Simulation summary

Crystal  Space group  Case  Theory  Remark  Minimum Si–O distance at maximum stress among atoms that are neighbors in the unstrained crystal [Å]  Longest Si-O distance at maximum stress among pairs that are neighbours in the undeformed lattice [Å]
SiO2  P41212  α-cristobalite structure, in shear on (011) along [100], other stresses relaxed  r²SCAN  past the first instability in r2SCAN  1.6  1.67